- ramsdellite TiO2 (Pnma), Gd substituting for Ti, 1 in 8: PBEsol net spin magnetisation per cell 6.022 Bohr magnetons, largest local magnetic moment (spin contribution) 6.608 Bohr magnetons
- Na3TeH (Pm-3m), neutral H vacancy, 40-atom cell: LDA (remark: doubtful) net spin magnetisation per cell 0.000 Bohr magnetons, largest local magnetic moment (spin contribution) 0.000 Bohr magnetons
- Mg3GaAlN4 (Cc), neutral Ga vacancy, 36-atom cell: optB86b-vdW (remark: doubtful) net spin magnetisation per cell 2.925 Bohr magnetons
- monoclinic V2CaO5 (P2_1/m), vanadium-site Cd, substitution level 1/8: r²SCAN+rVV10 net spin magnetisation per cell 1 Bohr magnetons, largest local magnetic moment (spin contribution) 0.748 Bohr magnetons
- trigonal Pt2HfS3Se3 (P3m1), S-site P (site 1 of 3), substitution level 1/12: r²SCAN+D3(BJ) (remark: doubtful: the moment doesn't fit the electron count, so bands are partly filled on this k-mesh) net spin magnetisation per cell 0.560 Bohr magnetons, largest local magnetic moment (spin contribution) 0.088 Bohr magnetons
- LaAlB2O6 (R-3), Ti substituting for La, 1 in 4: PBEsol+SOC net spin magnetisation per cell 0.999 Bohr magnetons, largest local magnetic moment (spin contribution) 0.909 Bohr magnetons, maximum on-site orbital magnetic moment (absolute value) 0.399 Bohr magnetons
- monoclinic As2O3 (C2), As-site Sn, substitution level 1/12: r²SCAN+rVV10 net spin magnetisation per cell 1 Bohr magnetons, largest local magnetic moment (spin contribution) 0.124 Bohr magnetons
- tetragonal Pd6FeW (P4/mmm), Fe-site Cu, substitution level 1/4: HSE06 net spin magnetisation per cell 14.02 Bohr magnetons, largest local magnetic moment (spin contribution) 3.911 Bohr magnetons
- monoclinic ordered In0.5Ga0.5P0.75As0.25 (Cm), In-site Pb (next to 4 P), substitution level 1/8: vdW-DF (remark: doubtful: the moment doesn't fit the electron count, so bands are partly filled on this k-mesh) net spin magnetisation per cell 0.627 Bohr magnetons, largest local magnetic moment (spin contribution) 0.135 Bohr magnetons
- scheelite-type HfGeO4, Hf-site Ir, substitution level 1/10: r²SCAN net spin magnetisation per cell 1 Bohr magnetons, largest local magnetic moment (spin contribution) 0.565 Bohr magnetons
- geikielite (TiMgO3), Mg-site Y, substitution level 1/8: r²SCAN+rVV10 net spin magnetisation per cell 1 Bohr magnetons, largest local magnetic moment (spin contribution) 0.396 Bohr magnetons
- trirutile-type Ta2NiO6, Ni-site Ru, substitution level 1/4: r²SCAN net spin magnetisation per cell 6 Bohr magnetons, largest local magnetic moment (spin contribution) 1.691 Bohr magnetons